Calculated properties

crystal  symmetry  method  remark  result
BaMn<sub>2</sub>Al<sub>2</sub>  No. 139  MACE-MPA-0 (machine-learned potential)  doubtful: it relaxed to a cell whose proportions differ from the given one's by over 8%  lowest zone-centre optic mode frequency (negative when imaginary) 109.8 cm^-1
RhNi  No. 141  DFT (LDA)  -  density of states within about 0.2 eV of the Fermi energy 1.643 states/eV per atom; ⟨v<sub>F</sub>⟩ 2.542 10⁵ m/s